r²SCAN+U run on UAm3O7 (Cmcm) finished: electron effective mass mn* (density of states) = 8.2 mₑ, 300 K effective density of conduction-band states NC = 5.9e+20 cm^-3, CB1–CB2 separation within the CBM spin channel = 0.00 eV, spin splitting between the conduction band edges = 1.15 eV, mh* = 4.4 mₑ, mh* (DOS) = 2.7 mₑ
r²SCAN+U run on Ba2GdUO6 (C2/m) finished: electron effective mass mn* (density of states) = 1.9 mₑ, 300 K effective density of conduction-band states NC = 6.4e+19 cm^-3, CB1–CB2 separation within the CBM spin channel = 0.05 eV, spin splitting between the conduction band edges = 0.24 eV, mh* (DOS) = 34 mₑ, hole effective density of states (Nv) at 300 K = 5e+21 cm^-3
r²SCAN+rVV10 run on HgAg₂GeSe₂S₂ (C2, #5) finished: electron effective mass mn* (density of states) = 0.13 mₑ, 300 K effective density of conduction-band states NC = 1.2e+18 cm^-3, energy offset of the second conduction band from the first = 1.93 eV, mh* = 1.1 mₑ, mh* (DOS) = 1.9 mₑ, hole effective density of states (Nv) at 300 K = 6.4e+19 cm^-3
r²SCAN+U run on V₆O₁₁F (P1, #1) finished: electron effective mass mn* (density of states) = 3.2 mₑ, 300 K effective density of conduction-band states NC = 1.5e+20 cm^-3, CB1–CB2 separation within the CBM spin channel = 0.01 eV, mh* = 3.3 mₑ, mh* (DOS) = 3.2 mₑ, hole effective density of states (Nv) at 300 K = 1.4e+20 cm^-3
r²SCAN run on Bi₄O₄Se₃ (Amm2, #38) finished: electron effective mass mn* (density of states) = 0.92 mₑ, 300 K effective density of conduction-band states NC = 2.2e+19 cm^-3, energy offset of the second conduction band from the first = 0.95 eV, mh* = 0.54 mₑ, mh* (DOS) = 1.3 mₑ, hole effective density of states (Nv) at 300 K = 3.9e+19 cm^-3
r²SCAN run on Ba₇AgB₆O₁₈ (P1̄, #2) finished: electron effective mass mn* (density of states) = 5.5 mₑ, 300 K effective density of conduction-band states NC = 3.3e+20 cm^-3, CB1–CB2 separation within the CBM spin channel = 0.52 eV, spin splitting between the conduction band edges = 0.52 eV, mh* = 4.7 mₑ, mh* (DOS) = 5.6 mₑ
r²SCAN+rVV10 run on C₃₀H₂₄N₄ (P1̄, #2) finished: electron effective mass mn* (density of states) = 12 mₑ, 300 K effective density of conduction-band states NC = 1.1e+21 cm^-3, energy offset of the second conduction band from the first = 0.30 eV, mh* = 2.4 mₑ, mh* (DOS) = 3.7 mₑ, hole effective density of states (Nv) at 300 K = 1.8e+20 cm^-3
r²SCAN+rVV10 run on PuScRb₂S₄ (P2/m, #10) finished: electron effective mass mn* (density of states) = 14 mₑ, 300 K effective density of conduction-band states NC = 1.3e+21 cm^-3, CB1–CB2 separation within the CBM spin channel = 0.00 eV, mh* = 25 mₑ, mh* (DOS) = 8.9 mₑ, hole effective density of states (Nv) at 300 K = 6.7e+20 cm^-3
r²SCAN+U run on VSnF₅ (Immm, #71) finished: electron effective mass mn* (density of states) = 19 mₑ, 300 K effective density of conduction-band states NC = 2.1e+21 cm^-3, CB1–CB2 separation within the CBM spin channel = 1.03 eV, mh* (DOS) = 30 mₑ, hole effective density of states (Nv) at 300 K = 4.2e+21 cm^-3, E(VB) − E(VB−1) in the spin channel of the valence-band maximum = 0.05 eV
r²SCAN run on Lu₂HoN₃ (P3̄m1, #164) finished: electron effective mass mn* (density of states) = 0.54 mₑ, 300 K effective density of conduction-band states NC = 9.9e+18 cm^-3, energy offset of the second conduction band from the first = 3.68 eV, mh* = 0.46 mₑ, mh* (DOS) = 1.1 mₑ, hole effective density of states (Nv) at 300 K = 2.8e+19 cm^-3
r²SCAN run on NpCsF₆ (R3̄, #148) finished: electron effective mass mn* (density of states) = 36 mₑ, 300 K effective density of conduction-band states NC = 5.5e+21 cm^-3, CB1–CB2 separation within the CBM spin channel = 0.00 eV, spin splitting between the conduction band edges = 0.47 eV, mh* (DOS) = 27 mₑ, hole effective density of states (Nv) at 300 K = 3.5e+21 cm^-3
r²SCAN+rVV10 run on C₁₁H₁₀O₂ (P1̄, #2) finished: electron effective mass mn* (density of states) = 11 mₑ, 300 K effective density of conduction-band states NC = 8.6e+20 cm^-3, energy offset of the second conduction band from the first = 0.00 eV, mh* = 2.9 mₑ, mh* (DOS) = 3.9 mₑ, hole effective density of states (Nv) at 300 K = 1.9e+20 cm^-3
r²SCAN+rVV10 run on Tl2TmYSe4 (P2/m) finished: electron effective mass mn* (density of states) = 1.6 mₑ, 300 K effective density of conduction-band states NC = 5.2e+19 cm^-3, energy offset of the second conduction band from the first = 0.01 eV, mh* = 0.28 mₑ, mh* (DOS) = 0.31 mₑ, hole effective density of states (Nv) at 300 K = 4.4e+18 cm^-3
r²SCAN+U run on CrAl₃O₆ (R3, #146) finished: electron effective mass mn* (density of states) = 19 mₑ, 300 K effective density of conduction-band states NC = 2.1e+21 cm^-3, CB1–CB2 separation within the CBM spin channel = 0.04 eV, mh* = 10 mₑ, mh* (DOS) = 9.8 mₑ, hole effective density of states (Nv) at 300 K = 7.7e+20 cm^-3
r²SCAN+rVV10 run on C₂₆H₂₈Cl₂CuN₄O₈ (P1̄, #2) finished: electron effective mass mn* (density of states) = 8.2 mₑ, 300 K effective density of conduction-band states NC = 5.9e+20 cm^-3, CB1–CB2 separation within the CBM spin channel = 1.46 eV, spin splitting between the conduction band edges = 1.53 eV, mh* = 10 mₑ, mh* (DOS) = 7.4 mₑ
r²SCAN+U run on CaCr₃P₄O₁₄ (P2₁/c, #14) finished: electron effective mass mn* (density of states) = 12 mₑ, 300 K effective density of conduction-band states NC = 9.8e+20 cm^-3, CB1–CB2 separation within the CBM spin channel = 0.00 eV, mh* (DOS) = 21 mₑ, hole effective density of states (Nv) at 300 K = 2.4e+21 cm^-3, E(VB) − E(VB−1) in the spin channel of the valence-band maximum = 0.00 eV
r²SCAN run on CaBa₂B₆O₁₂ (R3̄, #148) finished: electron effective mass mn* (density of states) = 0.58 mₑ, 300 K effective density of conduction-band states NC = 1.1e+19 cm^-3, energy offset of the second conduction band from the first = 1.17 eV, mh* = 3.2 mₑ, mh* (DOS) = 9.6 mₑ, hole effective density of states (Nv) at 300 K = 7.4e+20 cm^-3
r²SCAN+U run on CoK₂F₅ (Pmmm, #47) finished: electron effective mass mn* (density of states) = 32 mₑ, 300 K effective density of conduction-band states NC = 4.6e+21 cm^-3, CB1–CB2 separation within the CBM spin channel = 0.03 eV, mh* (DOS) = 24 mₑ, hole effective density of states (Nv) at 300 K = 3e+21 cm^-3, E(VB) − E(VB−1) in the spin channel of the valence-band maximum = 0.21 eV
r²SCAN run on SnWO4 (P21/c) finished: electron effective mass mn* (density of states) = 5.7 mₑ, 300 K effective density of conduction-band states NC = 3.4e+20 cm^-3, energy offset of the second conduction band from the first = 0.00 eV, mh* = 1.8 mₑ, mh* (DOS) = 4.2 mₑ, hole effective density of states (Nv) at 300 K = 2.2e+20 cm^-3
r²SCAN run on Mo₃HfCs₂O₁₂ (C2/c, #15) finished: electron effective mass mn* (density of states) = 4.4 mₑ, 300 K effective density of conduction-band states NC = 2.3e+20 cm^-3, energy offset of the second conduction band from the first = 0.01 eV, mh* = 11 mₑ, mh* (DOS) = 13 mₑ, hole effective density of states (Nv) at 300 K = 1.2e+21 cm^-3
r²SCAN run on Ru₃Sr₂O₈ (C2/m, #12) finished: electron effective mass mn* (density of states) = 7.1 mₑ, 300 K effective density of conduction-band states NC = 4.7e+20 cm^-3, CB1–CB2 separation within the CBM spin channel = 0.09 eV, mh* = 8.0 mₑ, mh* (DOS) = 9.4 mₑ, hole effective density of states (Nv) at 300 K = 7.3e+20 cm^-3
r²SCAN run on Sc₂MnRb₂S₆ (C2/m, #12) finished: electron effective mass mn* (density of states) = 4.8 mₑ, 300 K effective density of conduction-band states NC = 2.7e+20 cm^-3, CB1–CB2 separation within the CBM spin channel = 0.00 eV, spin splitting between the conduction band edges = 0.59 eV, mh* = 0.80 mₑ, mh* (DOS) = 1.1 mₑ
r²SCAN run on IrTlTeO₆ (Imma, #74) finished: electron effective mass mn* (density of states) = 1.2 mₑ, 300 K effective density of conduction-band states NC = 3.4e+19 cm^-3, CB1–CB2 separation within the CBM spin channel = 0.13 eV, mh* = 2.3 mₑ, mh* (DOS) = 3.6 mₑ, hole effective density of states (Nv) at 300 K = 1.7e+20 cm^-3
r²SCAN run on VPaLiS₄ (Imma, #74) finished: electron effective mass mn* (density of states) = 6.8 mₑ, 300 K effective density of conduction-band states NC = 4.5e+20 cm^-3, CB1–CB2 separation within the CBM spin channel = 0.03 eV, mh* = 4.5 mₑ, mh* (DOS) = 7.7 mₑ, hole effective density of states (Nv) at 300 K = 5.3e+20 cm^-3